Calculated properties

| Formula | Space group | System | Theory | Remark | Formation energy [eV per atom] |
|---|---|---|---|---|---|
| ordered Zr₀.₅Hf₀.₅Si | Pmn2₁ | - | LAK | doubtful: it includes the strain energy of another functional's geometry | -0.84 |
| AgAuCu₂Co₂Sn₂ | Pmmm | 1/1 SL | DFT (PBEsol) | - | 0.08 |
| Hg4SrBiAs | R-3m | 2 + 2 superlattice | MS-B86bl | doubtful: it includes the strain energy of another functional's geometry | -0.24 |
| HfZr3Ti3In | P-6m2 | 1 + 1 superlattice | DFT (PBEsol) | - | -0.02 |